We ran LDA on aluminum chloride (AlCl3) (C2/m) and found that its theoretical smallest direct gap is 5.064 eV.
When the (0001) surface of lonsdaleite (C) (P63/mmc) (18.7 Å film, hydrogen-capped) is calculated with LAK, the theoretical smallest direct gap is 2.658 eV. Experimentally, bulk C (diamond, Fd-3m) has a smallest direct gap of 7.12 eV (natural diamond, onset of direct absorption, optical absorption).